First-principles data

* F-doped silicon oxide (SiOF) with 7 at.% F (amorphous Si36F8O68 model), reaction Si-F + H2S → Si-SH + HF of one molecule with one Si-F bond, at one 1.58 Å bond picked as typical, with the attacked Si bonded to F at 1.58, O at 1.61, O at 1.61 and O at 1.61 Å, and the leaving F to 1 Si: rev-vdW-DF2 on r²SCAN+rVV10 geometries (remark: the same calculation in r2SCAN+rVV10 missed its lab check on reaction energies; the glass is a bond-switching model) reaction energy (from the free gas and the empty glass, with the by-product removed to the gas, negative if favourable) 0.90 eV
* exchange reaction BCl2CH2CH3(g) + Zn(C2H5)2(g) → BCl(CH2CH3)2(g) + Zn(C2H5)Cl(g): ωB97M-V//ωB97X-D3(BJ) Eckart tunneling factor at the highest transition state (100 °C) 1, Eckart tunneling factor at the highest transition state (200 °C) 1, Eckart tunneling factor at the highest transition state (300 °C) 1, Eckart tunneling factor at the highest transition state (400 °C) 1
* a-InZnO (In:Zn = 1:5), Zn atom (bonded to 4 O and 1 H; to 4 O without the defect; 2.11 Å from the defect) at interstitial H (charge -1; as H on metal; nearest metals Zn at 1.7 Å, Zn at 1.7 Å, Zn at 2.1 Å, Zn at 2.6 Å and In at 3.1 Å): LAK on r²SCAN geometries (remark: such values missed their lab check; a learned potential made the glass; usually not the lowest form at this charge) quadrupole coupling C_Q of ⁶⁷Zn 22.4 MHz
* HfO2:Y (Pca2₁, 6.25% cation-site substitution, 1.56% of O sites vacant for charge balance), (111) film at -1% biaxial strain, one quasi-random Hf30Y2O63 cell: r²SCAN+rVV10 mean polar displacement of the anions from their fluorite sites 0.277 Å, mean in-plane stress (positive if tensile) -3.7 GPa
* the aqueous oxidation of the Ge-Si bond of GeH(SiH3)2-SiH3 (a cluster model of SiGe) by H2O2 with NH3, 3 further explicit waters, etchant at 1 mol/L, its parts already together, an alternative to the lowest path found, multistep oxidation: PBE0-D3(BJ)/SMD//B3LYP-D4 (remark: this method missed its lab check; ωB97M-V's barriers for Ge and SiGe are far above those from measured etch rates) Gibbs energy barrier at 25 °C (largest rise from the reactants or any minimum reached first) 81.5 kJ/mol
* gaseous CuCp(PMe3), name: (cyclopentadienyl)(trimethylphosphine)copper: binary-encounter-Bethe (BEB) theory on G0W0 levels//ωB97X-D3(BJ) (remark: not checked against measurements) peak total electron-impact ionization cross section 29.5 Å², electron energy at the peak of the ionization cross section 78 eV
* a-GaZnO (Ga:Zn = 2:1), O atom (bonded to 2 Ga and 1 Zn; 3.52 Å from the defect) at interstitial H (charge +1; as a hydroxyl; nearest metals Ga at 2.3 Å, Ga at 2.4 Å, Ga at 2.6 Å, Zn at 2.6 Å and Zn at 3.0 Å): HSE06 on r²SCAN geometries (remark: such values missed their lab check; a learned potential made the glass) quadrupole coupling C_Q of ¹⁷O 6.20 MHz
* a single O adatom on Nb(100): r²SCAN+rVV10 (remark: not checked against measurements) adsorption energy from the free atom (negative if bound) -8.100 eV
* a-InZnO (In:Zn = 5:1), H atom (neighbours Zn at 1.70 Å (which has 3 O), In at 1.90 Å (5 O), In at 2.26 Å (5 O); nearest O at 2.35 and 2.39 Å) at interstitial H (charge -1; as H on metal; nearest metals Zn at 1.7 Å, In at 1.9 Å, In at 2.3 Å, In at 3.1 Å and In at 3.4 Å): HSE06 on r²SCAN geometries (remark: such values missed their lab check, which had only other elements; a learned potential made the glass; usually not the lowest form at this charge) quadrupole coupling C_Q of ²H -0.047 MHz, field-gradient asymmetry η 0.85
* rutile TiO2 (space group P42/mnm), hydrogen at an interstitial site (H_i), net spin 0 μB at charge +1 and 1 μB at charge 0: DD-r²SCAN (remark: depends on the cell's size; the host also self-traps holes; from an extrapolated curve; such barriers missed their lab check, and real ones can be far lower) Marcus capture barrier (hole capture at charge 0) 1.64 eV
* MoO2Cl2 adsorbed on bare IrO2(110), coverage 0.83 per nm², intact: r²SCAN+rVV10 (remark: the thin slab distorts; at best metastable, as a reacted form is lower in r2SCAN+rVV10) net Bader charge on the adsorbate -0.19 e, work function change on adsorption -0.71 eV
* one HF molecule on free-standing graphene with a four-atom hole (one C and its three neighbours), in its physisorption well: r²SCAN+rVV10 largest displacement of an atom of the sheet 0.01 Å, net spin moment 1 μB
* anatase-phase TiO2 (space group I41/amd) with 1.56% of the Ti atoms replaced by Ta (4.6×10²⁰ cm⁻³), periodic array of neutral dopants, at the undoped r2SCAN lattice, no spin-orbit coupling: LAK on r²SCAN geometries (remark: the same calculation in HSE06 missed its lab check) calculated change in the band gap (undoped host with as many electrons in jellium) 0.021 eV, optical effective mass (undoped host with as many electrons in jellium) 0.802 m_e, unscreened plasma energy (undoped host with as many electrons in jellium) 0.886 eV
* aqueous-phase scission of the silicon–oxygen bond in Si(OSiH3)F2-OSiH3 (a molecular model for SiO2) by H3PO4, 6 further explicit waters, etchant at 1 mol/L, associative path: LC-ωPBE-D3(BJ)/SMD//B3LYP-D4 (remark: this method missed its lab check) Gibbs energy barrier at 25 °C (largest rise from the reactants or any minimum reached first) 67.5 kJ/mol, log10 of the Eyring rate per bond in s⁻¹ (25 °C, 1 mol/L of etchant) 1.0
* a-InGaO (In:Ga = 2:1), O atom (bonded to 2 In and 1 Ga at 1.83 to 2.22 Å), defect-free, quenched sample 3: r²SCAN with semicore states (remark: such values missed their lab check; a learned potential made the glass) quadrupole coupling C_Q of ¹⁷O 5.14 MHz
* amorphous In-Ga-Zn oxide (In:Ga:Zn = 3:1:1), O atom (bonded to 3 In at 2.01 to 2.15 Å), defect-free, quenched sample 5: LAK on r²SCAN geometries (remark: such values missed their lab check; a learned potential made the glass) quadrupole coupling C_Q of ¹⁷O 4.12 MHz